According to r2SCAN with HSE06 band edges, VNi<sub>2</sub> on a zinc oxide (0001) substrate (remark: this method failed its lab check) has an electron barrier of -0.37 eV and a hole barrier of 2.87 eV.
According to HSE06, MoSi<sub>2</sub>(110)/Si(111) contact with Al dopant atoms on interfacial Si sites (1.95×10¹⁴ per cm²) (remark: an idealized interface; the same calculation in r2SCAN failed its lab check) has an electron barrier of 0.68 eV and a hole barrier of 0.47 eV.
At the r2SCAN+rVV10 with HSE06 band edges level, monoclinic tantalum trisulfide (10-1) on top of hexagonal cadmium sulfide (11-20) (remark: this method failed a lab check: a barrier's change between two metals on one substrate) shows an electron barrier of 0.62 eV and a hole barrier of 1.57 eV.
According to r2SCAN+rVV10 with HSE06 band edges, monolayer PdSe2 on Pb(110) (remark: this method failed a lab check: a barrier's change between two contacts, against spectra) has an electron barrier of 0.648 eV and a hole barrier of 1.597 eV.
According to r2SCAN+rVV10 with HSE06 band edges, cubic ScRh<sub>3</sub>(111) on top of trigonal gallium phosphate (0001) (remark: this method failed a lab check: a barrier's change between two metals on one substrate) has an electron barrier of 2.50 eV and a hole barrier of 4.21 eV.
At the r2SCAN with HSE06 band edges level, ScZn on a zinc telluride (001) substrate (remark: this method failed its lab check) shows an electron barrier of 0.98 eV and a hole barrier of 0.98 eV.
According to r2SCAN with HSE06 band edges, NbZn<sub>3</sub> on a 4H-SiC(0001) substrate (remark: this method failed its lab check) has an electron barrier of 1.17 eV and a hole barrier of 1.97 eV.
At the r2SCAN with HSE06 band edges level, Pt2Si on Ge(110) shows an electron barrier of 0.61 eV and a hole barrier of 0.04 eV.
At the r2SCAN with HSE06 band edges level, TaV<sub>2</sub> on a c-BN(110) substrate (remark: this method failed its lab check) shows an electron barrier of 3.28 eV and a hole barrier of 2.50 eV.
According to r2SCAN with HSE06 band edges, diruthenium phosphide on a diamond(001) substrate (remark: this method failed its lab check) has an electron barrier of 4.28 eV and a hole barrier of 1.02 eV.
According to r2SCAN with HSE06 band edges, zirconium disilicide on a N-terminated diamond(110) substrate (remark: this method failed its lab check) has an electron barrier of 2.77 eV and a hole barrier of 2.52 eV.
According to r2SCAN with HSE06 band edges, rhodium dioxide on a zinc selenide (110) substrate (remark: this method failed its lab check) has an electron barrier of 1.96 eV and a hole barrier of 0.33 eV.
When Ni on SiC (4H) is measured, the Schottky barrier for electrons is 1.62 eV ((0001) face, n-type, ideality 1.20, I-V). At the r2SCAN+rVV10 with HSE06 band edges level, a film of nickel(111) on zinc blende-structured silicon carbide (110) shows an electron barrier of 0.63 eV.
At the r2SCAN with HSE06 band edges level, AuGa<sub>2</sub> on an AlGaN<sub>2</sub>(000-1) substrate (remark: this method failed its lab check) shows an electron barrier of 2.02 eV and a hole barrier of 2.16 eV.
According to r2SCAN with HSE06 band edges, TiPt<sub>3</sub> on a cadmium selenide (10-10) substrate (remark: this method failed its lab check) has an electron barrier of 0.17 eV and a hole barrier of 1.25 eV.
According to r2SCAN+rVV10 with HSE06 band edges, cubic V<sub>3</sub>Sb(100) on top of cubic magnesium oxide (100) (remark: this method failed a lab check: a barrier's change between two metals on one substrate) has an electron barrier of 2.62 eV and a hole barrier of 4.07 eV.